Calculated properties

ordered Mo₀.₅W₀.₅O₃ in P4mm, #99, -2% (001) biaxial strain by PET-MAD-S 1.6 (machine-learned potential) (remark: without LO-TO splitting) → highest zone-center phonon frequency 1060 cm-1
Co₆Ga₂Al in C2/m, #12 by MACE-MPA-0 (machine-learned potential) (remark: without LO-TO splitting) → highest zone-center phonon frequency 306 cm-1
GeC in P6₃/mmc, #194, -3.6% strain applied along the [0001] axis by rev-vdW-DF2 (remark: without LO-TO splitting) → highest zone-center phonon frequency 843 cm-1
CrOsCo₄Al₂ in R3̄m, #166 by PET-OMat-S (machine-learned potential) (remark: without LO-TO splitting) → highest zone-center phonon frequency 332 cm-1
ordered Cd₀.₂₅Hg₀.₇₅S₀.₂₅Te₀.₇₅ in Amm2, #38 by N12 (remark: without LO-TO splitting) → highest zone-center phonon frequency 212 cm-1
BaYCuS₂Te in Cmcm, #63 by PET-OMAD-S (machine-learned potential) (remark: without LO-TO splitting) → highest zone-center phonon frequency 273 cm-1
HfCo6Sn in P4/mmm by PET-OMat-S (machine-learned potential) (remark: without LO-TO splitting) → highest zone-center phonon frequency 243 cm-1
Sc4Al3Ge in Pmm2 by MACE-MPA-0 (machine-learned potential) (remark: without LO-TO splitting) → highest zone-center phonon frequency 344 cm-1
LiAgWO₄ in I4̄, #82 by DFT (PBEsol) (remark: without LO-TO splitting) → highest zone-center phonon frequency 901 cm-1
B2 W₀.₅Mo₀.₅, -1% (001) biaxial strain by SevenNet-0 (machine-learned potential) (remark: without LO-TO splitting) → highest zone-center phonon frequency 109 cm-1
Ga₂AsBi in I4̄2d, #122 by MACE-MPA-0 (machine-learned potential) (remark: without LO-TO splitting) → highest zone-center phonon frequency 212 cm-1
HfAu₄Hg in C2/m, #12 by DFT (PBEsol) (remark: without LO-TO splitting) → highest zone-center phonon frequency 152 cm-1
C₂N₂Se in Cmce, #64 by rVV10 (remark: without LO-TO splitting) → highest zone-center phonon frequency 2180 cm-1
Fe₂PtPdNi₄ in P4/mmm, #123 by SevenNet-0 (machine-learned potential) (remark: without LO-TO splitting) → highest zone-center phonon frequency 209 cm-1
C₂H₂N₂S in Pnma, #62, 8 GPa by MACE-MPA-0+D3(BJ) (machine-learned potential) (remark: without LO-TO splitting) → highest zone-center phonon frequency 3518 cm-1
CrRhAu in P4/nmm, #129 by MACE-MPA-0 (machine-learned potential) (remark: not the ground state; without LO-TO splitting) → highest zone-center phonon frequency 225 cm-1